FrPdIO6 (space group P312) was studied in DFT-r2SCAN, where its electron density-of-states effective mass equals 4.4 m_e, its conduction band effective density of states N_c at 300 K equals 2.3e+20 cm⁻³, its energy separation to the next conduction band equals 0.46 eV, its hole eff. mass equals 6.9 m_e, its m*_DOS,h equals 10 m_e and its effective density of states at the valence band edge at 300 K equals 8.3e+20 cm⁻³.
Within r2SCAN+U+rVV10 shifted to the HSE06 gap, MnKCl4 (space group C2/c) is found to have a n at 589 nm along the indicatrix axis 37° from the crystallographic c axis of 1.69, a refractive index at 589 nm in a direction 38° from the a axis of 2.00 and a refractive index n along [010] at λ = 589 nm of 2.03.
NaMo2O13P3 (space group P21/c) was studied in r2SCAN+U shifted to the HSE06 gap, where its lowest photon energy with direct absorption coefficient α_dir ≥ 1 μm⁻¹ equals 3.24 eV, its calculated optical absorption onset relative to E_g equals 0.33 eV, its lowest photon energy with direct absorption coefficient α_dir ≥ 10 μm⁻¹ equals 4.88 eV, its α at 589 nm (direct transitions only) equals 0.00 per μm and its limiting efficiency of a 0.5-micrometre-thick solar cell based on the direct absorption spectrum equals 1.7 %.
Within r2SCAN+rVV10, VRaSe3 (space group Cmc21) is found to have a nearest-neighbour bond length d(V–Se) of 2.29 Å and a nearest-neighbour bond length d(Ra–Se) of 3.49 Å.
Within DFT-r2SCAN, IrAsSe (space group P213) is found to have a nearest-neighbour bond length d(As–Se) of 2.44 Å and a nearest-neighbour bond length d(Ir–As) of 2.46 Å.
Within DFT-r2SCAN, Sr5Si2N6 (space group C2/m) is found to have a number of electrons in occupied 3p states per Si atom of 1.1, a normalized first moment of the occupied Si 3p projected density of states about the VBM of -3.56 eV, a number of electrons in occupied 2p states per N atom of 4.7 and a normalized first moment of the occupied N 2p projected density of states about the VBM of -1.90 eV.
C18H16FeNO3Re (space group P-1) was studied in r2SCAN+rVV10, where its number of electrons in occupied 2p states per N atom equals 3.6, its normalized first moment of the occupied N 2p projected density of states about the VBM equals -5.21 eV, its number of electrons in occupied 1s states per H atom equals 0.7, its normalized first moment of the occupied H 1s projected density of states about the VBM equals -6.55 eV, its number of electrons in occupied 5d states per Re atom equals 4.0 and its normalized first moment of the occupied Re 5d projected density of states about the VBM equals -5.97 eV.
Within DFT-r2SCAN, Ga2Zn3Sc3 (space group Cmcm) is found to have a main component V_zz of the EFG tensor at Ga of 4.36 ×10²¹ V/m², a (V_xx − V_yy)/V_zz at the Ga site of 0.11, a magnitude of C_Q(Ga) of 18.0 MHz and a highest NQR transition frequency for Ga of 9.04 MHz.
Within DFT-r2SCAN, Ga2Ti5Ge (space group I4/mcm) is found to have an average Bader charge of Ti of 1.02 e, an average Bader charge of Ga of -1.55 e and an average Bader charge of Ge of -1.96 e.
AlZn5La6 (space group Cmmm) was studied in DFT-r2SCAN, where its calculated energy band gap equals 0.00 eV.
Within r2SCAN shifted to the HSE06 gap, CuSr2Ge2O7 (space group P-421m) is found to have a n_o(589 nm) of 1.72 and a refractive index along the c axis at 589 nm of 1.70.
Within r2SCAN+rVV10, NpGd3O4Br4 (space group Amm2) is found to have an electron effective mass of 4.60 m_e.